Formula & System & Theory & Maximum restoring force on MoF [eV/Å] & Δz of MoF at F_max [Å] & Polar emission angle of MoF on clearing the surface [deg] & in-plane centre-of-mass kinetic energy of the MoF group as it comes free [eV] & Internal kinetic energy of MoF at the moment of escape [eV] & E_kin of the slab at the instant the ejected MoF clears the surface [eV] \\
\hline
initially clean Mo(110) with 1.2 F atoms added per nm² & recoil ejection of MoF from the surface, MoF kicked as a unit along the outward surface normal, shared ligands included, bound by 10 Mo-Mo and 2 F-Mo bonds, Mo 1.48 Å below the topmost atom, 0.84 nm² supercell, T = 0 K, one 9.008 eV recoil trajectory & r2SCAN molecular dynamics & 3.48 & 0.72 & 14 & 0.03 & 0.37 & 0.28 \\